According to r2SCAN+rVV10, alpha-lead tetrafluorostannate in #129 has a theoretical E_gap of 3.63 eV. As measured, PbSnF4 (fluorite, Fm-3m) has a band gap of 3.5 eV (quenched to room temperature).
At the r2SCAN meta-GGA level, CuCrHfS4 (copper chromium hafnium sulfide) in #8 (at 300 K) shows a κL of 4.2 W/m-K, a monoisotopic lattice thermal conductivity of 4.3 W/m-K, a lattice thermal conductivity κL for 100 nm grains of 2.3 W/m-K, a lattice component of thermal diffusivity of 2.2 mm²/s, a constant-volume volumetric heat capacity ρc_v of 1.91 MJ/(m³ K) and an anharmonic phonon linewidth as a percentage of phonon frequency (weighted by heat capacity) of 3.1.
According to r2SCAN meta-GGA, α-gallium orthoarsenate has a no of 1.698 and a refractive index for polarisation parallel to the c-axis of 1.726.
According to r2SCAN with spin–orbit coupling, conduction electrons in ordered Zr0.5Ti0.5O2 in #88 has a maximum S²σ/τ at 300 K of 22 ×10¹⁰ W/(m K² s), a maximum S²σ/τ at 600 K of 39 ×10¹⁰ W/(m K² s) and a maximum S²σ/τ at 900 K of 44 ×10¹⁰ W/(m K² s).